Task: estimate the r2SCAN result for MgZn2P2 in P-3m1, No. 164.
Answer: calculated least direct gap 1.73 eV

Task: estimate the G0W0@r²SCAN result for LiMgAlF6 in P312, No. 149 (start: r²SCAN).
Answer: least direct gap by G0W0 from r2SCAN 13.39 eV and excess of the least direct gap over the band gap by G0W0 from r2SCAN 0.00 eV

Task: estimate the r2SCAN result for Pt4AlSi in P31m.
Answer: net moment 0.00 μB per atom

Q: What does PBEsol, Reuss's bound at 300 K give for Cs6HgBiF2 in Fm-3m, No. 225?
A: The Reuss bulk modulus at 300 K by PBEsol is 11 GPa.

Q: What does r2SCAN give for Cr3SbS6 in R3, No. 146?
A: The energy of formation is -0.77 eV per atom.

Task: estimate the r2SCAN result for K2TcOF4 in P4/mmm, No. 123.
Answer: energy of formation -2.61 eV per atom

Task: estimate the r2SCAN result for VRhGe in Pnma.
Answer: net moment 0.00 μB per atom

Task: estimate the r2SCAN result for Pd3Ge in I-4, No. 82.
Answer: density 10.81 g/cm³, energy above competing phases 14 meV/atom, cohesive energy 4.47 eV/atom and states at Fermi level 0.46 per eV per atom

Task: estimate the r²SCAN+rVV10 result for K2NaCoF6 in Fm-3m, No. 225.
Answer: energy of formation -2.83 eV per atom

Task: estimate the r²SCAN+rVV10 result for MgPuO2(OH)4·2H2O in P1, No. 1.
Answer: density 4.57 g/cm³ and cohesive energy 4.25 eV/atom

Q: What does diffusion Monte Carlo on cohesion (with LDA's fixed nodes) give for NaScS2 in R-3m?
A: The cohesive energy by diffusion Monte Carlo is 4.66 eV per atom.

Task: estimate the spin-polarised G0W0@HSE06 (with PBE+U's spin-orbit coupling added) result for Rb2KFeF6 in Fm-3m, No. 225 (start: HSE06).
Answer: band gap by G0W0 from HSE06 with spin-orbit coupling 8.45 eV, splitting of the conduction edge between the spins by G0W0 from HSE06 with spin-orbit coupling 1.16 eV and margin from the conduction edge up to the lowest empty d level by G0W0 from HSE06 with spin-orbit coupling 0.00 eV

Q: What does r²SCAN+rVV10 give for KFeTe2 in I-4m2, No. 119?
A: The net moment is 0.00 μB per atom.

Task: estimate the r²SCAN+rVV10 result for BeGeF4 in P21/m.
Answer: lowest optical vibration at Γ 39 cm⁻¹ and highest vibration at Γ, with the longitudinal shift 953 cm⁻¹

Q: What does HSE06 give for wurtzite-derived Mg2SbN3 in Cmc21?
A: The calculated band gap is 2.73 eV.

Task: estimate the r2SCAN result for Mn6Zn2N(1 0 1) in I4/mmm, No. 139.
Answer: work function 4.62 eV